[PBEsol] ThFe2Si2 (space group I4/mmm, #139), neutral Va_Si center, 25-atom cell, chemical potentials of the pure elements: formation energy = 4.4 eV
[r²SCAN] Fe2Pt9Zn (space group P4/mmm, #123), neutral Pt_Zn center, 48-atom cell, chemical potentials of the pure elements: formation energy = 1.6 eV
[LDA] Sr3CaF8 (space group I4/mmm), neutral F interstitial, 48-atom cell, from the pure elements (remark: doubtful: it includes the strain energy of another functional's geometry): formation energy = 0.3 eV
[SevenNet-l3i5 (machine-learned potential)] CsGeO6I (space group P312, #149), neutral H_i center, 27-atom cell, chemical potentials of the pure elements: formation energy = -0.6 eV
[r²SCAN] HfPd6Al (space group P4/mmm), neutral Al vacancy, 32-atom cell, from the pure elements: formation energy = 3.7 eV
[HSE06] La3Ru2Zn9 (space group C2/m), neutral La interstitial, 28-atom cell, from the pure elements (remark: doubtful: it includes the strain energy of another functional's geometry): formation energy = 2.4 eV
[HSE06] Y2ScGaN4 (space group C2/m, #12), neutral Y_Sc center, 32-atom cell, chemical potentials of the pure elements (remark: doubtful: it includes the strain energy of another functional's geometry): formation energy = 0.6 eV
[SCAN+rVV10] ordered ZnS0.5Te0.5 (space group R3m, #160), neutral Va_Te center (site 2 of 2), 32-atom cell, chemical potentials of the pure elements (remark: doubtful: it includes the strain energy of another functional's geometry): formation energy = 3.1 eV
[r2SCAN+SOC] Si2CGe (space group Cm, #8), neutral Ge_Si center (site 8 of 8), 48-atom cell, chemical potentials of the pure elements (remark: doubtful: it includes the strain energy of another functional's geometry): formation energy = 0.3 eV
[PBEsol] NbRhCoGa (space group I-4m2, #119), neutral Va_Ga center, 32-atom cell, chemical potentials of the pure elements: formation energy = 2.3 eV
[r²SCAN] SrYAgSe3 (space group P2_1/m, #11), neutral Va_Sr center, 24-atom cell, chemical potentials of the pure elements: formation energy = 6.2 eV
[r²SCAN] HfTiGe2O8 (space group Cm), neutral Ge interstitial, 36-atom cell, from the pure elements: formation energy = 4.1 eV
[r²SCAN] MgLaGa2Al (space group I-4m2, #119), neutral Va_Ga center, 25-atom cell, chemical potentials of the pure elements: formation energy = 1.0 eV
[r²SCAN] PuO (space group R-3m, #166), neutral Va_O center, Pu-rich limit, 28-atom supercell: formation energy = 0.5 eV
[PBEsol] VW (space group Pm-3m), neutral W vacancy, 32-atom cell, W-rich: formation energy = 3.9 eV
[optB88-vdW] Li2In2SiS6 (space group Cc, #9), neutral In_Li center (site 2 of 2), 44-atom cell, chemical potentials of the pure elements (remark: doubtful: it includes the strain energy of another functional's geometry): formation energy = 2.5 eV
[MACE-MPA-0 (machine-learned potential)] Ti8C4N3O (space group R-3m), neutral Ti vacancy (next to 3 C and 3 N), 32-atom cell, from the pure elements: formation energy = 5.9 eV
[PBEsol] AcCuTeO6 (space group P312, #149), neutral Ac_i center, 27-atom cell, chemical potentials of the pure elements (remark: doubtful: two programs disagree under PBEsol): formation energy = -4.9 eV
[r²SCAN] YScO3 (space group R3), neutral O vacancy (site 1 of 2), 30-atom cell, from the pure elements: formation energy = 7.0 eV
[PET-OMat-S (machine-learned potential)] Nb2GaC (space group R3m), neutral Ga vacancy, 28-atom cell, from the pure elements: formation energy = 2.6 eV
[rVV10] HfPt4Se10 (space group P-3m1, #164), neutral H_i center, 45-atom cell, chemical potentials of the pure elements: formation energy = 0.8 eV
[OFR2] Hf3Sn2Se5Te5 (space group P1, #1), neutral Te_i center, 30-atom cell, chemical potentials of the pure elements (remark: doubtful: it includes the strain energy of another functional's geometry): formation energy = 1.1 eV
[r²SCAN] BeHg6Te7 (space group R3, #146), neutral Va_Te center (site 3 of 3), 28-atom cell, chemical potentials of the pure elements: formation energy = 1.3 eV
[r2SCAN+SOC] SrAg6Sn2 (space group P4/mmm), neutral Sn vacancy, 36-atom cell, from the pure elements (remark: doubtful: it includes the strain energy of another functional's geometry): formation energy = 1.3 eV
[SG4] ordered Ta2W0.5Mo2.5 (space group P4/mmm, #123), neutral Va_Ta center (site 2 of 2), 40-atom cell, chemical potentials of the pure elements (remark: doubtful: it includes the strain energy of another functional's geometry): formation energy = 5.3 eV
[PBEsol+D3] Ba4Bi2O (space group P2_1/m, #11), neutral Va_Ba center (site 2 of 3), 28-atom cell, chemical potentials of the pure elements (remark: doubtful: it includes the strain energy of another functional's geometry): formation energy = 3.9 eV
[r2SCAN+SOC] Y3PtAl3Si2 (space group P-62m, #189), neutral Y_i center, 27-atom cell, chemical potentials of the pure elements (remark: doubtful: it includes the strain energy of another functional's geometry): formation energy = 6.1 eV
[r²SCAN] MoPd4 (space group R-3m, #166), neutral Pd_Mo center, Pd-rich limit, 35-atom supercell: formation energy = -0.6 eV
[PBEsol] Ni6Zn2C (space group Fm-3m), neutral Zn vacancy, 36-atom cell, from the pure elements: formation energy = 2.6 eV
[PBEsol] Ba3FeO4 (space group R-3c), neutral Ar interstitial, 32-atom cell, from the pure elements: formation energy = 3.5 eV
[HSE06] ordered Sc0.2Al0.8N (space group Cm, #8), neutral H_i center, 50-atom cell, chemical potentials of the pure elements (remark: doubtful: it includes the strain energy of another functional's geometry): formation energy = 2.4 eV
[SOGGA] CaCuW2O8 (space group P-1), neutral H interstitial, 36-atom cell, from the pure elements (remark: doubtful: it includes the strain energy of another functional's geometry): formation energy = -0.9 eV